First-principles data

transition-state theory on r²SCAN+rVV10 (no better than guessing on published processes) predicts that the initial uptake of tricarbonyl(trimethylenemethane)ruthenium after the inhibitor trimethoxy(propyl)silane (100 Pa; a layer with a one-molecule gap in each cell wherever it stays) on W native oxide (a-WO₃ model, OH coverage 4.1 nm⁻²) versus a-SiO₂ (OH coverage 4.1 nm⁻²) (under 10 Pa of precursor) (remark: this method missed its lab check on sticking probabilities; first steps on ideal surfaces, not a film's selectivity; one patch of a glass that a learned potential made; the limits are for a further step that takes 1 s or no time; the reference surface relaxed to a lower form; the slab has a lower form; this approach missed its lab check on selectivity; uptake on oxidised W is rough) has a lower limit of log10 of the uptake rate on oxidised W over that on SiO2 (150 °C) of -4.4, a lower limit of log10 of the uptake rate on oxidised W over that on SiO2 (250 °C) of -5.9, a lower limit of log10 of the uptake rate on oxidised W over that on SiO2 (350 °C) of -6.9, a upper limit of log10 of the uptake rate on oxidised W over that on SiO2 (150 °C) of 1.0, a upper limit of log10 of the uptake rate on oxidised W over that on SiO2 (250 °C) of 2.4 and a upper limit of log10 of the uptake rate on oxidised W over that on SiO2 (350 °C) of 4.2.